We ran LDA on Ruddlesden-Popper Sr2TiO4 with 2 Sn for Ti in 4 formula units (lowest arrangement found, stress-free, space group P21/c) (remark: not checked against measurements) and found that its calculated bandgap is 3.36 eV.
We ran HSE06 on r²SCAN+rVV10 geometries on the 180° domain wall on (10-10) in wurtzite AlN (the zigzag inversion boundary IDB*, at -1% biaxial strain across the polar axis) (remark: not checked against measurements; small changes of the gap are unreliable) and found that its calculated bandgap (of a single domain, on the supercell's k-mesh) is 5.85 eV, its calculated bandgap (with the walls, on the supercell's k-mesh) is 5.72 eV, its valence-band offset relative to a single domain is 0.09 eV and its E_c − E_c(single domain) is -0.03 eV.
When monoclinic (P21/c) HfO2 with In on 6.25% of the cation sites and Ta on 6.25% of the cation sites (stress-free, one quasi-random Hf28In2Ta2O64 cell) is calculated with HSE06 on r²SCAN+rVV10 geometries (remark: not checked against measurements), the calculated bandgap (counting any defect levels) is 5.24 eV.
We ran HSE06 on r²SCAN+rVV10 geometries on the 180° domain wall on (11-20) in wurtzite AlP (the armchair inversion boundary) (remark: not checked against measurements; small changes of the gap are unreliable) and found that its calculated bandgap (of a single domain, on the supercell's k-mesh) is 2.93 eV, its calculated bandgap (with the walls, on the supercell's k-mesh) is 2.90 eV, its valence-band offset relative to a single domain is 0.01 eV and its E_c − E_c(single domain) is -0.02 eV.
We ran HSE06 on r²SCAN+rVV10 geometries on polar o-phase (Pca21) Hf0.75Zr0.25O2 containing uncompensated O vacancies at a site concentration of 4.69% (stress-free, single Hf24Zr8O61 special quasirandom structure, lowest-barrier path found without constraints for polarization reversal in 32 formula units) (remark: the saddle is unconfirmed) and found that its calculated bandgap (at the transition state) is 1.86 eV.
We ran HSE06 on r²SCAN+rVV10 geometries on zinc blende Al0.67Sc0.33N in which O replaces 6.25% of the anions and 2.08% of the cation sites are vacant for charge compensation (0 GPa, Al31Sc16N45O3 quasirandom supercell, single configuration) (remark: this method missed its lab check) and found that its calculated bandgap (counting any defect levels) is 3.06 eV.
We ran HSE06 on r²SCAN+rVV10 geometries on tetragonal (P42/nmc) ZrO2 with Si on 18.8% of the cation sites (stress-free, one quasi-random Zr26Si6O64 cell) (remark: not checked against measurements; the tetragonal cell is distorted, and is tetragonal only on average) and found that its calculated bandgap (counting any defect levels) is 5.30 eV.
We ran r²SCAN+rVV10 on perovskite-type BaTiO3 in which calcium replaces 3 of the barium atoms in 8 formula units (one quasi-random cell, stress-free, space group Pmm2) (remark: not checked against measurements) and found that its calculated bandgap is 2.33 eV.
When polar orthorhombic (Pca21) Hf0.5Zr0.5O2 with La on 12.5% of the cation sites, Ge on 6.25% of the cation sites and compensating vacancies on 3.12% of the O sites (stress-free, one quasi-random Hf13Zr13La4Ge2O62 cell, uniform polarization reversal with oxygen crossing the cation planes, through Pbcm) is calculated with HSE06 on r²SCAN+rVV10 geometries (remark: includes an atom's hop to another site), the calculated bandgap (at the transition state) is 4.49 eV.
We ran r²SCAN on lanthanum-doped Hf0.5Zr0.5O2, antipolar orthorhombic phase (Pbca), 6.25% of cation sites doped, 1.56% of oxygen sites vacant as compensation (polar-phase (001) in-plane lattice, ε_∥ = -2%, this phase in its lowest-energy epitaxial orientation, single quasirandom Hf15Zr15La2O63 supercell) (remark: not checked against measurements) and found that its calculated bandgap (counting any defect levels) is 4.16 eV.
We ran GGA-PBEsol on the polar o-phase of Hf0.5Zr0.5O2 (Pca2₁) (polar-phase (001) in-plane lattice, ε_∥ = -2%, this phase in its lowest-energy epitaxial orientation, single quasirandom Hf16Zr16O64 supercell) (remark: not checked against measurements) and found that its calculated bandgap is 3.97 eV.
When boron-doped wurtzite Ga0.75Sc0.25N (2.08% of cation sites) (0 GPa, Ga35Sc12BN48 quasirandom supercell, single configuration) is calculated with HSE (remark: this method missed its lab check), the calculated bandgap (counting any defect levels) is 3.65 eV.